Task: estimate the r2SCAN meta-GGA result for the (010) surface of orthorhombic La3Ni4Ge4 (Immm) (outermost layer La3Ni4Ge4, subsurface La3Ni4Ge4).
Answer: surface energy 1.37 J m⁻²

Task: estimate the r²SCAN with HSE06 band edges result for a vacancy on the copper sublattice (VCu) in monoclinic Cu2CdSiSeS3 (Cm) (defect formation energy minimized over growth conditions).
Answer: formation energy at the VBM for charge state 0 1.19 eV and formation energy at the VBM for charge state -1 1.31 eV